Task: estimate the DFT (LDA) result for an oxygen atom occupying a nitrogen lattice site (site 1 of 5) in ScInAl2N4 [R-3m, rhombohedral] (12.5% O).
Answer: computed electronic gap between occupied and empty levels 0.000 eV

Task: estimate the r2SCANh result for Mn substituting for Ru in MgLa4Ru [F-43m] (1 in 4) (remark: doubtful: the moment doesn't fit the electron count, so bands are partly filled on this k-mesh).
Answer: computed electronic gap between occupied and empty levels 0.000 eV, total spin moment per cell 2 μB and largest atomic spin magnetic moment 4.194 μB

Task: estimate the SCAN+rVV10 result for an antimony atom occupying a tin lattice site (8-fold site) in Sr5Sn3 [Fmmm, orthorhombic] (1 in 12).
Answer: computed electronic gap between occupied and empty levels 0.000 eV

Q: What does DFT-HSE06 give for a magnesium atom occupying a scandium lattice site in ScRh3C [Pm-3m, cubic] (1 in 8) (remark: doubtful: the moment doesn't fit the electron count, so bands are partly filled on this k-mesh)?
A: The computed electronic gap between occupied and empty levels is 0.000 eV, the total spin moment per cell is 1.25 μB and the largest atomic spin magnetic moment is 0.070 μB.

Q: What does HSE12s give for TiS2 [I41/amd, tetragonal]?
A: The computed electronic gap between occupied and empty levels is 0.047 eV.

Q: What does TM give for Ga substituting for Ta in B-Ta2O5 [C2/c] (25% Ga)?
A: The computed electronic gap between occupied and empty levels is 0.789 eV.

Q: What does AK13 give for a neutral Nb vacancy (site 2 of 6) in Nb3S5 [P1] (32-atom cell)?
A: The computed electronic gap between occupied and empty levels is 0.000 eV.

Q: What does TM give for a neutral Se vacancy in TlCuMnSe2 [I-4m2] (25-atom cell) (remark: not the ground state)?
A: The computed electronic gap between occupied and empty levels is 0.035 eV.

Task: estimate the HSEsol result for TaNb3N4 [Amm2].
Answer: computed electronic gap between occupied and empty levels 0.000 eV

Task: estimate the DFT-HSE06 result for an aluminum atom occupying a zinc lattice site (site 2 of 4) in Hg2Zn2S3Te [Pm, monoclinic] (1 in 8).
Answer: computed electronic gap between occupied and empty levels 0.000 eV

Task: estimate the DFT-PBEsol result for a tellurium atom occupying a zinc lattice site in wurtzite ZnO (25% Te).
Answer: computed electronic gap between occupied and empty levels 0.000 eV

Task: estimate the DFT-HSE06 result for a carbon atom occupying an aluminum lattice site in Al6Ge5 [R-3c, rhombohedral] (4.17% C).
Answer: computed electronic gap between occupied and empty levels 0.000 eV